DFT results

Calculations on triclinic C₁₂H₁₀N₂Te₂ (P1, no. 1) with r2SCAN+D3(BJ) yield a lowest optical phonon frequency at Γ (imaginary shown as negative) of 35.65 cm⁻¹.

With PET-OMAD-S (machine-learned potential), we obtain for La2AgSi (Fm-3m) a lowest optical phonon frequency at Γ (imaginary shown as negative) of 83.98 cm⁻¹.